Computed values

Crystal, Symmetry, Case, Theory, WF [eV]
TbAl2Ge2, P-3m1, (10-13)-oriented surface, r2SCAN+rVV10, 4.17
Hf5Si4, P4_12_12, (102)-oriented surface, DFT-r2SCAN, 3.98
La3Mg7Ir4, C2/m, (20-1)-oriented surface, DFT-r2SCAN, 3.31
rock-salt scandium bismuthide, -, (100)-oriented surface, DFT-PBEsol, 4.19